Task: estimate the r2SCAN ΔSCF on r2SCAN+rVV10 geometries result for a surface In atom (bonded to 5 O; 1.5 Å below the adsorbate-free surface's top heavy atom) beside the adsorbed product of the step O-H* + Si2Cl6 → O-Si(SiCl3)Cl2* + HCl (SiCl3 = trichlorosilyl) on hydroxylated bixbyite In2O3(111), with 3.4 bridging OH per nm² (coverage 0.56 per nm²) (remark: its lab check passed, but had no case like this; the product may have lower forms).
Answer: In 3d5/2 relative binding energy (substrate line set to zero) 0.49 eV, ΔBE_initial(In 3d5/2) vs. substrate peak 0.46 eV and final-state relaxation term in BE(In 3d5/2) − BE(substrate In 3d5/2) 0.03 eV

Q: What does r2SCAN ΔSCF on r2SCAN+rVV10 geometries give for a surface In atom (bonded to 3 As, and to Cl of the adsorbate; 0.3 Å below the adsorbate-free surface's top heavy atom) beside reacted HCl (split into Cl (on In) and H (on As)) on bare In0.5Ga0.5As(110) (coverage 0.69 per nm²) (remark: its lab check passed, but had no case like this; the alloy is an ordered stand-in; other products may be lower)?
A: The In 3d5/2 relative binding energy (substrate line set to zero) is -0.20 eV, the ΔBE_initial(In 3d5/2) vs. substrate peak is -0.45 eV and the final-state relaxation term in BE(In 3d5/2) − BE(substrate In 3d5/2) is 0.25 eV.

Q: What does HSE06 ΔSCF on r2SCAN+rVV10 geometries give for an In atom (bonded to 3 C, and to N of the surface) of intact adsorbed InMe3 on clean (10-10) surface of GaN (areal coverage of 1.01 per square nanometer) (remark: not checked against measurements; at best metastable, as a reacted form is lower)?
A: The In 3d5/2 core-level shift vs. In bonded to 3 C in gas-phase TMIn is -1.89 eV.

Q: What does RPBE ΔSCF on r2SCAN+rVV10 geometries give for an In atom (in C2H6In; bonded to 2 C, and to 2 N of the surface) of the adsorbed product of the step N-H* + InMe3 → N-InMe2* + CH4 on TiN(111) with NH adsorbed at 100% of the lattice positions that the next N atoms would occupy (areal coverage of 1.08 per square nanometer) (remark: not checked against measurements; an idealized termination; the product may have lower forms; the hole is probably overscreened in this small cell)?
A: The work-function-corrected In 3d5/2 core-level shift relative to In bonded to 3 C in gaseous InMe3 (adsorbate-free surface Φ added) is -3.38 eV.

Task: estimate the PBEsol ΔSCF on r2SCAN+rVV10 geometries result for an In atom (in C2H6In; bonded to 2 C, and to As of the surface) of the adsorbed product of the step InMe3 → InMe2* + Me* on clean (110) surface of InAs (areal coverage of 0.64 per square nanometer) (remark: not checked against measurements; the product may have lower forms).
Answer: In 3d5/2 core-level shift vs. In bonded to 3 C in gas-phase TMIn -1.02 eV

Q: What does r2SCAN ΔSCF on r2SCAN+rVV10 geometries give for a surface In atom (bonded to 3 P, and to Cl of the adsorbate; 0.3 Å below the adsorbate-free surface's top heavy atom) beside reacted SiHCl3 (split into Cl2HSi (on P) and Cl (on In)) on bare InP(110) (coverage 0.68 per nm²) (remark: its lab check passed, but had no case like this; other products may be lower)?
A: The In 3d5/2 relative binding energy (substrate line set to zero) is 0.10 eV, the ΔBE_initial(In 3d5/2) vs. substrate peak is -0.21 eV and the final-state relaxation term in BE(In 3d5/2) − BE(substrate In 3d5/2) is 0.31 eV.

Q: What does HSE06 ΔSCF on r2SCAN+rVV10 geometries give for an In atom (bonded to 2 C and Cl, and to O of the surface) of intact adsorbed InMe2Cl on α-cristobalite SiO2 (101) with silanol number αOH = 4.9 nm⁻² (single silanols) (areal coverage of 0.61 per square nanometer) (remark: not checked against measurements)?
A: The core-level In 3d5/2 binding-energy shift (relative to In bonded to 2 C and Cl in gaseous InMe2Cl) is -0.85 eV.

Q: What does r2SCAN ΔSCF on r2SCAN+rVV10 geometries give for an In atom (in CH3In; bonded to C, and to 3 Pt of the surface) of reacted InMe3 (split into CH3In (on Pt) and 2 × CH3 (on Pt)) on bare Pt(111) (coverage 0.94 per nm²) (remark: not checked against measurements; other products may be lower)?
A: The work-function-corrected In 3d5/2 core-level shift relative to In bonded to 3 C in gaseous InMe3 (adsorbate-free surface Φ added) is -0.84 eV, the initial-state part of the In 3d5/2 shift (relative to In bonded to 3 C in gaseous InMe3, after adding the adsorbate-free surface's work function) is 2.10 eV and the final-state (screening) part of the In 3d5/2 shift (relative to In bonded to 3 C in gaseous InMe3, after adding the adsorbate-free surface's work function) is -2.94 eV.